Simulation summary

formula & space group & theory & result \\
\hline
AgBi2US6 & R3 & r2SCAN+rVV10 & largest local spin moment inside an integration sphere 1.22 μB \\
Ga12IrCa2 & P4/mmm & r²SCAN & heat of formation -0.38 eV/atom \\
HfNb2As & Cmcm & r²SCAN & average volume per atom 18.4 Å³ per atom \\
Li3Co3P4O16 & P1 & r2SCAN+U shifted to the HSE06 gap & n (λ = 589 nm, E at 45° to a) 1.98; n(589 nm) at 23° from the b axis 2.05; refractive index at 589 nm at 41° to the c axis 2.10 \\
HfZrC2 & R-3m & r²SCAN & mean Bader effective charge QB of Hf 2.06 e; mean Bader effective charge QB of Zr 2.01 e; mean Bader effective charge QB of C -2.03 e \\
TaV5Sn2 & P-4m2 & r²SCAN & magnetic moment 0.00 μB/atom \\
ordered Mg0.5Hg0.5Se & R3m & r2SCAN+rVV10 & elastic modulus c11 77.5 GPa; elastic modulus c12 43.0 GPa; elastic modulus c13 36.4 GPa; elastic modulus c33 76.7 GPa; elastic modulus c44 12.6 GPa; elastic modulus c14 -6.7 GPa \\
MgLiKS2 & C2/m & r²SCAN & me* (DOS) 0.40 m_e; conduction-band effective DOS at 300 K 6.2e+18 per cm³; energy separation to the next conduction band 1.52 eV; hole effective mass mh* 3.2 m_e; density-of-states mass md* for holes 5.5 m_e; effective density of states in the valence band at 300 K 3.2e+20 per cm³ \\
ScFeCa3Si3O12 & Ia-3 & r2SCAN+U & ⟨V_Bader⟩(Ca) 11.2 Å³; ⟨V_Bader⟩(Fe) 7.6 Å³; ⟨V_Bader⟩(Sc) 8.0 Å³; ⟨V_Bader⟩(Si) 2.9 Å³; ⟨V_Bader⟩(O) 13.9 Å³ \\
Mn5B6 & Cmmm & r²SCAN & fractional change in magnetic moment per fractional change in volume 1.24; bulk modulus (K) 237 GPa \\
InAuHf4 & P4/mmm & r²SCAN & Vzz at the In nucleus -12.9 ×10²¹ V/m²; asymmetry parameter of the electric field gradient at In 0.00; absolute value of eQV_zz/h at the indium nucleus 241 MHz; highest In NQR frequency 40.1 MHz \\
Al3PtMg & Pnma & r²SCAN & width of the hyperbolic region 0.00 eV; average interband contribution to Im(ε) in the 800–2500 nm range 58 \\
Al2GaLa2 & C2/m & r²SCAN & real part of the relative permittivity at 633 nm 2.6; imaginary part of the dielectric function at 633 nm 20 \\
Nb4Ba5LiO15 & R-3m & r²SCAN & μ_0M_s 0.033 T; P(EF) 66 % \\
Pt6Pd5Zr & Immm & r²SCAN & heat of formation -0.39 eV/atom \\
EuOF & P4/nmm & HSE06 & calculated minimum direct energy gap 3.04 eV \\
PtGaSi & P4/nmm & r²SCAN & absorption cross section per particle volume (C_abs/V) for a small sphere immersed in water, 400 to 700 nm 24 μm²/μm³; absorption cross section per particle volume (C_abs/V) for a small sphere immersed in water, 700 to 1350 nm 4.4 μm²/μm³ \\
Sc11Pd4In9 & Cmmm & r²SCAN & Sc 3d orbital occupancy per atom 1.8; normalized first moment of the occupied Sc 3d projected density of states about EF -1.88 eV; Pd 4d orbital occupancy per atom 9.2; normalized first moment of the occupied Pd 4d projected density of states about EF -3.87 eV; In 5s orbital occupancy per atom 1.2; normalized first moment of the occupied In 5s projected density of states about EF -6.01 eV \\
CoCrV2 & P4/mmm & r²SCAN & magnetic moment on the vanadium atom 0.45 μB; magnetic moment on the chromium atom -0.97 μB; magnetic moment on the cobalt atom 1.26 μB \\
Co6CaGe6 & Immm & r²SCAN & Co 3d orbital occupancy per atom 7.9; normalized first moment of the occupied Co 3d projected density of states about EF -2.29 eV; Ge 4s orbital occupancy per atom 1.5; normalized first moment of the occupied Ge 4s projected density of states about EF -9.31 eV; Ge 4p orbital occupancy per atom 3.0; normalized first moment of the occupied Ge 4p projected density of states about EF -4.13 eV \\
RhPt7 & Fm-3m & r²SCAN & rigidity modulus 77.6 GPa; Young's modulus (Y) 211 GPa; Poisson's ratio ν 0.36; mass density 20.1 g/cm³; bulk modulus (K) 256 GPa; universal anisotropy 0.40 \\
Y6Sb2AsTe3 & C2/m & r2SCAN+rVV10 & ωp 3.05 eV; Fermi velocity vF (rms) 5.30 ×10⁵ m/s; product of resistivity and mean free path 29.9 ×10⁻¹⁶ Ω m²; minimum unscreened plasma frequency 2.66 eV; ωp,max 3.42 eV; figure of merit ρλ along the optimal transport axis 24.3 ×10⁻¹⁶ Ω m² \\
In2BaTe4 & P4/nbm & r2SCAN+rVV10 & energy above hull (E_hull) 0.0 meV/atom; atomization energy per atom 3.46 eV/atom; mass density 5.56 g/cm³; formation enthalpy with spin-orbit coupling -0.953 eV/atom \\
ScTeS & Cmcm & r2SCAN+rVV10 & normalized first moment of the occupied S 3p projected density of states about EF -4.06 eV \\